| Compound | Symmetry | Theory | Calculated bandgap [eV] |
|---|---|---|---|
| Zn2SiSb2I2 | #115 | r2SCAN+D4 | 0.66 |